Computed values

| Formula | System | Method | Remark | Log10 of the reaction probability per collision from the gas (300 °C, if the layer doesn't block it) |
|---|---|---|---|---|
| the reaction MoO2Cl2* → MoOCl2* + O* on Mo(110) precovered with 5.3 Cl per nm² | 1.12 nm² cell | harmonic transition-state theory on RPBE//rev-vdW-DF2 | the layer rearranges into a higher form than its reference, and a lower one may exist; may be too fast, as any rise to the separated fragments isn't counted | 0.0 |